ωB97X-D3(BJ) gives gaseous InMe2(NHMe)⁻ (doublet, anion of: dimethyl(methylamido)indium) a centre-to-ligand In–C distance of 2.219 Å, a d(In–N) of 2.139 Å, an angle subtended at In by two C atoms of 113 degrees and an angle C-In-N of 105 degrees. HSE06 predicts that w-GaN with mutually compensating cation and nitrogen vacancies (4.17% and 4.17% of the respective sublattices) (monodomain state, Ga46N46 cell at its equilibrium lattice parameters) (remark: not checked against measurements) has a d33 of 2.9 pm/V, a d31 of -2.3 pm/V, a d15 of -3.4 pm/V and a clamped-film piezoelectric coefficient d33,f along c of 1.71 pm/V. r2SCAN with semicore states predicts that a Zn atom (bonded to 4 O at 1.91 to 2.03 Å) in low-density a-InGaZnO4 (ρ = 5.53 g/cm³) (defect-free quenched configuration #8) (remark: such values missed their lab check; a learned potential made the glass) has a ⁶⁷Zn C_Q of -17.7 MHz. ωB97M-V//PBE0-D3(BJ) gives the gas-phase reaction SnMe(OH)3 → Sn(OH)3 + Me a bond dissociation enthalpy at 298 K of 289.5 kJ mol⁻¹, a free energy change ΔG for the reaction at 298 K, 1 bar of 241 kJ mol⁻¹, a free energy change ΔG for the reaction at 500 K, 1 bar of 208 kJ mol⁻¹ and a free energy change ΔG for the reaction at 700 K, 1 bar of 175 kJ mol⁻¹. LAK on r2SCAN geometries gives an O atom (neighbours Zn at 1.97 Å (which has 4 O), In at 2.15 Å (6 O), In at 2.17 Å (6 O); H at 2.26 Å; 2.26 Å from the defect) at interstitial H (charge 0; as H on metal; nearest metals Zn at 1.7 Å, In at 2.5 Å, Zn at 3.1 Å, In at 3.1 Å and In at 3.3 Å) in amorphous In-Ga-Zn oxide (In:Ga:Zn = 5:1:6) (remark: a learned potential made the glass; the structure isn't a minimum in HSE06; this form is never the stable one in HSE06) a s contribution to the local spin moment in the PAW sphere of 0.007 electrons and a p component of the local spin magnetization in the PAW sphere of 0.220 electrons. LAK on r2SCAN geometries gives an O atom (bonded to 2 Ga and 1 Zn; 2.93 Å from the defect) at interstitial H (charge -1; as H on metal; nearest metals Ga at 1.5 Å, Ga at 2.7 Å, In at 2.8 Å, Ga at 3.0 Å and Ga at 3.0 Å) in amorphous phase of In-Ga-Zn-O with 1:2:1 cation stoichiometry (remark: such values missed their lab check; a learned potential made the glass; usually not the lowest form at this charge; includes a lasting rearrangement of the glass) a ¹⁷O C_Q of 4.78 MHz. ωB97M-V//ωB97X-D3(BJ) predicts that the gas-phase dissociative electron attachment e⁻ + AsMe2(SMe) → AsMe2 + SMe⁻ (remark: not checked against measurements) has a thermodynamic threshold energy at 0 K of 0.79 eV. PBEsol ΔSCF on r2SCAN geometries predicts that W at the Al position in 2H-aluminum nitride (charge +3, atom: Al with 4 N at 1.86 to 2.02 Å, 3.2 Å from the defect) (remark: such values missed their lab check, which had only other elements) has an Al 2p core-level shift relative to the perfect crystal of 1.64 eV. scalar-relativistic CCSD(T) gives a free pair of neutral vanadium and antimony atoms (CM-frame energies, classical scattering off the repulsive wall of the lowest electronic state found) (remark: not checked against measurements) a diffusion cross section at 100 eV of 4.64 Å², a diffusion cross section at 300 eV of 2.82 Å², a diffusion cross section at 1000 eV of 1.46 Å² and a diffusion cross section at 3000 eV of 0.755 Å². CCSD(T)//ωB97X-D3(BJ) predicts that the gas-phase dissociative electron attachment e⁻ + GaO(OH) → GaO⁻ + OH (remark: not checked against measurements) has a thermodynamic threshold energy at 0 K of 1.21 eV. r2SCAN on r2SCAN+rVV10 geometries predicts that a C atom (bonded to H, 2 C and Ru, and to Ru of the surface; one of 2 alike) of intact adsorbed (benzene)(1,3-cyclohexadiene)ruthenium on bare RuAl(110) (coverage 1.00 per nm²) (remark: partly dissociated, with a bond stretched by over 18%; at best metastable, as a reacted form is lower) has a ground-state q_Bader(C) of -0.25 e, a Bader charge on core-ionised C, counting the hole's positive charge of -1.17 e and an increase in the adsorbate's Bader electron population with the core hole (an overestimate of the charge transfer) of 0.83. PBEsol ΔSCF on r2SCAN+rVV10 geometries gives a C atom (bonded to O and Mo, and to 2 Co of the surface) of intact adsorbed Mo(CO)6 on bare Co(0001) (coverage 1.19 per nm²) (remark: its lab check passed, but had no case like this; at best metastable, as a reacted form is lower) a C 1s core-level binding energy (CLBE, Fermi-level reference, aligned to one measured peak) of 285.79 eV. optB88-vdW//rev-vdW-DF2 predicts that Ru(CO)3_ads on ruthenium (10-15) (remark: the same calculation in rev-vdW-DF2 missed its lab check) has a reaction energy to form it from solid ruthenium and gaseous CH4, H2O and H2 of 2.56 eV. harmonic transition-state theory on optB88-vdW//rev-vdW-DF2 gives the transfer of one hydrogen atom from adsorbed CHNH to the Mo/N-terminated β-Mo2N(001) surface to leave adsorbed HCN (remark: the same calculation in rev-vdW-DF2 missed its lab check on barriers) a log10 of the forward rate coefficient in s⁻¹ at 200 °C of 3.0, a log10 of the forward rate coefficient in s⁻¹ at 300 °C of 4.8, a log10 of the forward rate coefficient in s⁻¹ at 400 °C of 6.1 and a log10 of the backward rate constant in site⁻¹ s⁻¹ at 300 °C and unit coverages of 3.4. LDA predicts that Sc-doped wurtzite GaN with Sc on 33.3% of cation sites ((0001)-oriented film at +2% epitaxial strain, biaxial, one Ga32Sc16N48 special quasirandom structure, uniform switching through the hexagonal layered (h-BN-type) phase) (remark: not checked against measurements) has a transition-state energy for polarization switching, relative to the initial polar state of 203.0 meV per formula unit and an energy of the polarization-reversed state with respect to the starting state, for a fixed dopant arrangement of 0.8 meV per formula unit. rev-vdW-DF2 gives VOCl3 on the bare copper (111) surface (undissociated, 1.14 molecules/nm²) a shortest bond length between an V atom of the adsorbate and an Cu atom of the surface of 2.62 Å. rev-vdW-DF2 predicts that cyclo-C(CHC)CHCHCHCH adsorbed on Ni(111) has a smallest bond length between C of the adsorbate and Ni of the surface of 1.83 Å and a maximum C–C bond distance in the adsorbate of 1.47 Å. binary-encounter-Bethe (BEB) theory on Hartree-Fock orbitals with an ωB97M-V threshold gives gaseous B(SH)2 (name: bis(sulfanyl)boron) (remark: not checked against measurements) a total ionization cross section at an incident electron energy of 8 eV of 0.00658 Å², a total ionization cross section at an incident electron energy of 10 eV of 0.287 Å², a total ionization cross section at an incident electron energy of 12 eV of 0.835 Å², a total ionization cross section at an incident electron energy of 15 eV of 2.15 Å², a total ionization cross section at an incident electron energy of 20 eV of 4.58 Å² and a total ionization cross section at an incident electron energy of 30 eV of 7.56 Å². r2SCAN+rVV10 predicts that TiCl4 adsorbed on θ-TaN(0001), with a full layer of NH in the places of the next N (coverage 1.12 per nm², intact) (remark: not checked against measurements; an idealized termination) has an E_ads (negative for stable adsorption) of -0.92 eV. scalar-relativistic Hartree-Fock predicts that a free pair of neutral chlorine and tin atoms (most stable electronic state found, E = 0 for the dissociated atoms) (remark: not checked against measurements) has an interaction energy at a separation of 0.25 Å of 8939.5 eV, an interaction energy at a separation of 0.3 Å of 5978.9 eV, an interaction energy at a separation of 0.35 Å of 4086.2 eV, an interaction energy at a separation of 0.4 Å of 2867.4 eV, an interaction energy at a separation of 0.45 Å of 2079.2 eV and an interaction energy at a separation of 0.5 Å of 1551.3 eV. transition-state theory on rev-vdW-DF2//r2SCAN+rVV10 predicts that the reaction O-H* + MoO2Cl2 → O-MoO2Cl* + HCl at a full inhibitor layer of benzotriazole (bound by benzotriazole + OH* → C6H4N3* + H2O; 2.1 per nm²), less one molecule per cell, on amorphous SiO2 with 4.1 OH per nm² (1.45 nm² cell, gas at 10 Pa) (remark: not checked against measurements; one patch of a glass that a learned potential made; the reference layer relaxed to a lower form; the slab has a lower form; with estimated vibrations) has an Arrhenius E_a of the reaction from the adsorbed state at 400 °C of 0.93 eV, a log10 of the first-order rate constant for reaction of the adsorbed species, in s⁻¹, at 400 °C of 6.3, a log10 k_r (reverse reaction, k_r in s⁻¹) at 400 °C of 10.5, an Arrhenius activation energy of the gaseous product's desorption step, 400 °C of 0.30 eV, a log10 k_des (k_des in s⁻¹) for the gaseous product at 400 °C of 13.0 and a log10 γ (γ = reaction probability per collision) at 400 °C of -6.7. r2SCAN+rVV10 predicts that O2 on freestanding 1L-WSe2 (undissociated, 0.66 molecules/nm²) has a net atoms-in-molecules (Bader) charge on the adsorbate of -0.01 e, an adsorption-induced change in vacuum level, ΔE_vac of -0.01 eV and an absolute Hirshfeld spin moment of the adsorbate of 1.99 Bohr magnetons. transition-state theory on ωB97M-V//PBE0-D3(BJ) predicts that the gas-phase reaction ZrCp2Me2 + NH3 → ZrCp2Me(NH2) + CH4 (remark: not checked against measurements; the barrier from the reactants' complex may be much higher) has a log10 of the pseudo-first-order rate constant in s⁻¹ at 100 Pa of co-reactant and 200 °C of -6.5, a log10 of the pseudo-first-order rate constant in s⁻¹ at 100 Pa of co-reactant and 300 °C of -5.0 and a log10 of the pseudo-first-order rate constant in s⁻¹ at 100 Pa of co-reactant and 400 °C of -4.0. LAK on r2SCAN geometries predicts that an O atom (bonded to 1 In and 3 Zn; to 1 In and 2 Zn without the defect; 2.58 Å from the defect) at an O vacancy holding one H (charge +1; as H on metal; the missing O was bonded to 2 In and 2 Zn; nearest metals Zn at 1.8 Å, In at 2.1 Å, In at 2.5 Å, Zn at 2.6 Å and In at 3.1 Å) in amorphous phase of In-Ga-Zn-O with 3:1:2 cation stoichiometry (remark: such values missed their lab check; a learned potential made the glass) has a ¹⁷O C_Q of -3.19 MHz.